{"compound": "LaPd₂Sb₂", "space_group": "P4/nmm", "system": "crystal structure from r2SCAN", "method": "r2SCAN + spin-orbit coupling", "mean Fermi velocity [×10⁵ m/s]": 6.44}
{"compound": "monoclinic HfO2", "space_group": "P21/c", "system": "Au on Hf's site, net spin 1 μB at charge -4 and 0 μB at charge -5", "method": "r2SCAN", "remark": "it has rearranged away from the named sites; one charge is never the lowest (negative U); an unsure charge correction; such values missed their lab check", "relaxation energy (charge -4, from the geometry of charge -5) [eV]": 1.10, "Huang Rhys factor (charge -4, from the geometry of charge -5)": 50, "effective phonon energy (charge -4, along the -4/-5 configuration coordinate) [meV]": 18, "relaxation energy (charge -5, from the geometry of charge -4) [eV]": 1.36, "Huang Rhys factor (charge -5, from the geometry of charge -4)": 54, "effective phonon energy (charge -5, along the -4/-5 configuration coordinate) [meV]": 21}